Computed values

We ran HSE06 on the (010) surface of YCaO4 (No. 8) (7.5 Å film) and found that its computed lowest direct band-gap energy E_dir is 0.386 eV.